At the r²SCAN+rVV10 level, polar orthorhombic ZrO2 (space group 29) with cation-site Sc at 6.25% and compensating O vacancies on 1.56% of the O sublattice ((111) layer, +3% biaxial strain, one quasi-random Zr30Sc2O63 structure, lowest polarization-inversion path found with no constraint on the path, 32 formula units) (remark: not checked against measurements; the polar phase is strongly distorted; its saddle is one of uniform reversal) shows an activation barrier for ferroelectric switching of 12.2 meV per formula unit.
According to r2SCAN meta-GGA, wurtzite-type AlN with calcium substituted on 25% and zirconium on 25% of the cation sites (fully relaxed, one Al24Ca12Zr12N48 SQS, lowest unconstrained polarization switching pathway found for 48 f.u.) (remark: not checked against measurements) has an activation barrier for ferroelectric switching of 35.3 meV per formula unit.
At the r²SCAN+rVV10 level, orthorhombic Pca2_1 Hf0.5Zr0.5O2 with Y and Sc on 6.25% and 6.25% of the cation sites and compensating V_O on 3.12% of the O sites (unstressed, one Hf14Zr14Y2Sc2O62 SQS, uniform polarization inversion, SA-type oxygen displacement across the cation planes, Pbcm structure on the path) (remark: not checked against measurements; the polar phase is strongly distorted) shows an activation barrier for ferroelectric switching of 176.1 meV per formula unit, a reaction energy of polarization switching, E_final − E_initial, without dopant rearrangement of 22.3 meV per formula unit and a half of the polarisation reversal 2P_s along the c-axis of 77.3 μC cm⁻².
According to DFT (PBEsol), polar orthorhombic ZrO2 (space group 29) with cation-site Ba at 3.12% and compensating O vacancies on 1.56% of the O sublattice (ε = -1% (biaxial), (001) film, Zr31BaO63 SQS supercell, uniform P reversal, oxygen moving across the cation planes via a Pbcm structure) (remark: not checked against measurements) has an activation barrier for ferroelectric switching of 125.8 meV per formula unit, a reaction energy of polarization switching, E_final − E_initial, without dopant rearrangement of -0.1 meV per formula unit and a half of the polarisation reversal 2P_s along the c-axis of 62.4 μC cm⁻².
According to DFT (PBEsol), Sc-doped wurtzite GaN with Sc on 16.7% of cation sites ((0001) film with εxx = εyy = +1% in the film plane, one Ga40Sc8N48 SQS supercell, all dipoles reversed together via the layered hexagonal structure) (remark: not checked against measurements) has an activation barrier for ferroelectric switching of 373.2 meV per formula unit and a reaction energy of polarization switching, E_final − E_initial, without dopant rearrangement of 0.1 meV per formula unit.
At the HSE06 on r²SCAN+rVV10 geometries level, ferroelectric Pca21-phase Hf0.75Zr0.25O2 with uncompensated V_O (1.56% of O sites) (fully relaxed, one Hf24Zr8O63 SQS, lowest unconstrained polarization switching pathway found for 32 f.u.) (remark: not checked against measurements; a path that begins at a vacancy wasn't tried) shows an activation barrier for ferroelectric switching of 69.0 meV per formula unit.
At the DFT-LDA level, wurtzite AlN with Sc on 20.8% of the cation sites (stress-free, one quasi-random Al38Sc10N48 cell, uniform polarization reversal through the layered hexagonal structure) (remark: not checked against measurements) shows an activation barrier for ferroelectric switching of 100.5 meV per formula unit and a reaction energy of polarization switching, E_final − E_initial, without dopant rearrangement of 2.0 meV per formula unit.
According to DFT (PBEsol), orthorhombic Pca2_1 Hf0.5Zr0.5O2 with Gd and Ga on 6.25% and 6.25% of the cation sites and compensating V_O on 3.12% of the O sites (unstressed, one Hf14Zr14Gd2Ga2O62 SQS, uniform polarization inversion, SA-type oxygen displacement across the cation planes, Pbcm structure on the path) (remark: not checked against measurements; includes an atom's hop to another site) has an activation barrier for ferroelectric switching of 152.9 meV per formula unit, a reaction energy of polarization switching, E_final − E_initial, without dopant rearrangement of 5.4 meV per formula unit and a half of the polarisation reversal 2P_s along the c-axis of 70.7 μC cm⁻².
According to r2SCAN meta-GGA, Pca2₁ ZrO2 with 3.12% Ge on the cation sites (fully relaxed at zero stress, one Zr31GeO64 special quasirandom structure, uniform switching path that exchanges the polar and spacer layers) (remark: not checked against measurements) has an activation barrier for ferroelectric switching of 26.0 meV per formula unit, a reaction energy of polarization switching, E_final − E_initial, without dopant rearrangement of 0.0 meV per formula unit and a half of the polarisation reversal 2P_s along the c-axis of 46.7 μC cm⁻².
At the DFT-LDA level, wurtzite GaN with Ca on 25% of the cation sites and Zr on 25% of the cation sites (stress-free, one quasi-random Ga24Ca12Zr12N48 cell, uniform polarization reversal through the layered hexagonal structure) (remark: not checked against measurements) shows an activation barrier for ferroelectric switching of 103.5 meV per formula unit, a reaction energy of polarization switching, E_final − E_initial, without dopant rearrangement of -7.0 meV per formula unit and a half of the polarisation reversal 2P_s along the c-axis of 95.3 μC cm⁻².
At the r2SCAN meta-GGA level, w-GaN (+1% biaxially strained (0001) film, concerted polarization flip through the flat-layered hexagonal structure) (remark: not checked against measurements) shows an activation barrier for ferroelectric switching of 530.5 meV per formula unit.
At the DFT (PBEsol) level, HfO2:(Gd,Ta) in the polar Pca2₁ phase, on 6.25% and 6.25% of cation sites respectively (fully relaxed, one Hf28Gd2Ta2O64 SQS, lowest unconstrained polarization switching pathway found for 32 f.u.) (remark: not checked against measurements) shows an activation barrier for ferroelectric switching of 55.1 meV per formula unit.
At the HSE06 on r²SCAN+rVV10 geometries level, polar orthorhombic Hf0.5Zr0.5O2 (space group 29) with cation-site Al at 6.25% and compensating O vacancies on 1.56% of the O sublattice ((001)-oriented film at -2% epitaxial strain, biaxial, one Hf15Zr15Al2O63 special quasirandom structure, uniform switching through the t-phase) (remark: not checked against measurements) shows an activation barrier for ferroelectric switching of 55.8 meV per formula unit.
According to r²SCAN+rVV10, Zn0.67Mg0.33O (wurtzite), Ti content 2.08% of cation sites, compensating cation vacancies 2.08% of cation sites (fully relaxed, one Zn30Mg16TiO48 SQS, lowest unconstrained polarization switching pathway found for 48 f.u.) (remark: not checked against measurements) has an activation barrier for ferroelectric switching of 26.3 meV per formula unit.
At the HSE06 on r²SCAN+rVV10 geometries level, polar orthorhombic (Pca21) ZrO2 with Ca on 3.12% of the cation sites and compensating vacancies on 1.56% of the O sites ((001) film at -1% biaxial strain, one quasi-random Zr31CaO63 cell, uniform polarization reversal with oxygen crossing the cation planes, through Pbcm) (remark: not checked against measurements) shows an activation barrier for ferroelectric switching of 160.6 meV per formula unit.
According to DFT (PBEsol), polar orthorhombic (Pca21) Hf0.5Zr0.5O2 with La on 3.12% of the cation sites, Sc on 3.12% of the cation sites and compensating vacancies on 1.56% of the O sites (stress-free, one quasi-random Hf15Zr15LaScO63 cell, uniform polarization reversal with the polar and spacer layers swapping roles) (remark: not checked against measurements; another path to the same state is lower) has an activation barrier for ferroelectric switching of 93.3 meV per formula unit.
According to r²SCAN+rVV10, orthorhombic Pca2_1 HfO2 with La and Gd on 6.25% and 6.25% of the cation sites and compensating V_O on 3.12% of the O sites (unstressed, one Hf28La2Gd2O62 SQS, uniform polarization inversion, SA-type oxygen displacement across the cation planes, Pbcm structure on the path) (remark: not checked against measurements) has an activation barrier for ferroelectric switching of 162.7 meV per formula unit, a reaction energy of polarization switching, E_final − E_initial, without dopant rearrangement of -0.7 meV per formula unit and a half of the polarisation reversal 2P_s along the c-axis of 71.2 μC cm⁻².
At the r²SCAN+rVV10 level, polar orthorhombic (Pca21) HfO2 ((001) film at +2% biaxial strain, lowest unconstrained path found for polarization reversal in 32 formula units) (remark: not checked against measurements; the path passes a structure below both polar states; its saddle is one of uniform reversal) shows an activation barrier for ferroelectric switching of 30.8 meV per formula unit.
At the DFT (PBEsol) level, wurtzite GaN with Sc on 25% of the cation sites ((0001) film at +3% biaxial strain, one quasi-random Ga36Sc12N48 cell, lowest unconstrained path found for polarization reversal in 48 formula units) (remark: not checked against measurements) shows an activation barrier for ferroelectric switching of 70.4 meV per formula unit.
At the r2SCAN meta-GGA level, polar orthorhombic ZrO2 (space group 29) with cation-site Sr at 3.12% and compensating O vacancies on 1.56% of the O sublattice ((001) film with εxx = εyy = -3% in the film plane, one Zr31SrO63 SQS supercell, homogeneous reversal, former spacer layers carrying the polarization afterwards and former polar layers acting as spacers) (remark: not checked against measurements) shows an activation barrier for ferroelectric switching of 54.8 meV per formula unit, a reaction energy of polarization switching, E_final − E_initial, without dopant rearrangement of 29.9 meV per formula unit and a half of the polarisation reversal 2P_s along the c-axis of 57.0 μC cm⁻².
According to DFT-LDA, polar orthorhombic (Pca21) ZrO2 with Y on 6.25% of the cation sites and compensating vacancies on 1.56% of the O sites ((001) film at -2% biaxial strain, one quasi-random Zr30Y2O63 cell, uniform polarization reversal with the polar and spacer layers swapping roles) (remark: not checked against measurements) has an activation barrier for ferroelectric switching of 29.8 meV per formula unit, a reaction energy of polarization switching, E_final − E_initial, without dopant rearrangement of 22.6 meV per formula unit and a half of the polarisation reversal 2P_s along the c-axis of 53.7 μC cm⁻².
At the r²SCAN+rVV10 level, polar orthorhombic HfO2 (space group 29) with cation-site Sr at 3.12% and compensating O vacancies on 1.56% of the O sublattice ((001) film with εxx = εyy = +1% in the film plane, one Hf31SrO63 SQS supercell, homogeneous reversal, former spacer layers carrying the polarization afterwards and former polar layers acting as spacers) (remark: not checked against measurements) shows an activation barrier for ferroelectric switching of 38.3 meV per formula unit, a reaction energy of polarization switching, E_final − E_initial, without dopant rearrangement of 17.8 meV per formula unit and a half of the polarisation reversal 2P_s along the c-axis of 46.3 μC cm⁻².
According to r²SCAN+rVV10, wurtzite ZnO with Mg on 33.3% of the cation sites ((0001) film at -2% biaxial strain, one quasi-random Zn32Mg16O48 cell, uniform polarization reversal through the layered hexagonal structure) (remark: not checked against measurements) has an activation barrier for ferroelectric switching of 325.1 meV per formula unit and a reaction energy of polarization switching, E_final − E_initial, without dopant rearrangement of -0.1 meV per formula unit.
According to r²SCAN+rVV10, HfO2:(Sc,Nb) in the polar Pca2₁ phase, on 6.25% and 6.25% of cation sites respectively (no applied stress, one quasirandom Hf28Sc2Nb2O64 supercell, single-domain homogeneous reversal by way of the T phase (P4_2/nmc)) (remark: not checked against measurements) has an activation barrier for ferroelectric switching of 78.4 meV per formula unit, a reaction energy of polarization switching, E_final − E_initial, without dopant rearrangement of -0.7 meV per formula unit and a half of the polarisation reversal 2P_s along the c-axis of 54.5 μC cm⁻².
According to r2SCAN meta-GGA, wurtzite GaN with Yb on 25% of the cation sites (stress-free, one quasi-random Ga36Yb12N48 cell, uniform polarization reversal through the layered hexagonal structure) (remark: not checked against measurements) has an activation barrier for ferroelectric switching of 308.3 meV per formula unit, a reaction energy of polarization switching, E_final − E_initial, without dopant rearrangement of 7.4 meV per formula unit and a half of the polarisation reversal 2P_s along the c-axis of 115.5 μC cm⁻².
At the r2SCAN meta-GGA level, wurtzite GaN with Sc on 37.5% of the cation sites (stress-free, one quasi-random Ga30Sc18N48 cell, lowest unconstrained path found for polarization reversal in 48 formula units) (remark: not checked against measurements) shows an activation barrier for ferroelectric switching of 73.8 meV per formula unit.
According to DFT (PBEsol), Pca2₁ ZrO2 with 3.12% Te on the cation sites (no applied stress, one quasirandom Zr31TeO64 supercell, single-domain homogeneous reversal by way of the T phase (P4_2/nmc)) (remark: not checked against measurements) has an activation barrier for ferroelectric switching of 47.6 meV per formula unit, a reaction energy of polarization switching, E_final − E_initial, without dopant rearrangement of 0.2 meV per formula unit and a half of the polarisation reversal 2P_s along the c-axis of 52.4 μC cm⁻².
At the DFT-LDA level, Er-doped wurtzite AlN with Er on 33.3% of cation sites (0 GPa, one Al32Er16N48 quasirandom supercell, spatially uniform +P to −P switching through P6_3/mmc) (remark: not checked against measurements) shows an activation barrier for ferroelectric switching of 162.2 meV per formula unit, a reaction energy of polarization switching, E_final − E_initial, without dopant rearrangement of 1.8 meV per formula unit and a half of the polarisation reversal 2P_s along the c-axis of 107.7 μC cm⁻².
According to r²SCAN+rVV10, ZrO2:(Ga,Nb) in the polar Pca2₁ phase, on 3.12% and 3.12% of cation sites respectively (fully relaxed, one Zr30GaNbO64 SQS, lowest unconstrained polarization switching pathway found for 32 f.u.) (remark: not checked against measurements) has an activation barrier for ferroelectric switching of 21.2 meV per formula unit.
At the DFT (PBEsol) level, polar orthorhombic ZrO2 (space group 29) with cation-site Pb at 3.12% and compensating O vacancies on 1.56% of the O sublattice (fully relaxed at zero stress, one Zr31PbO63 special quasirandom structure, uniform switching path that exchanges the polar and spacer layers) (remark: not checked against measurements) shows an activation barrier for ferroelectric switching of 47.6 meV per formula unit, a reaction energy of polarization switching, E_final − E_initial, without dopant rearrangement of 24.5 meV per formula unit and a half of the polarisation reversal 2P_s along the c-axis of 50.0 μC cm⁻².
According to DFT (PBEsol), Hf0.5Zr0.5O2:(Gd,Nb) in the polar Pca2₁ phase, on 12.5% and 12.5% of cation sites respectively (unstressed, one Hf12Zr12Gd4Nb4O64 SQS, uniform polarization inversion, SA-type oxygen displacement across the cation planes, Pbcm structure on the path) (remark: not checked against measurements) has an activation barrier for ferroelectric switching of 122.1 meV per formula unit, a reaction energy of polarization switching, E_final − E_initial, without dopant rearrangement of 0.8 meV per formula unit and a half of the polarisation reversal 2P_s along the c-axis of 66.7 μC cm⁻².
At the r2SCAN meta-GGA level, wurtzite-phase Ga0.75Sc0.25N in which 4.17% vacancies on the cation sublattice are compensated by 4.17% vacancies on the nitrogen sublattice (0 GPa, one Ga34Sc12N46 quasirandom supercell, spatially uniform +P to −P switching through P6_3/mmc) (remark: not checked against measurements; includes an atom's hop to another site) shows an activation barrier for ferroelectric switching of 286.0 meV per formula unit and a reaction energy of polarization switching, E_final − E_initial, without dopant rearrangement of 6.3 meV per formula unit.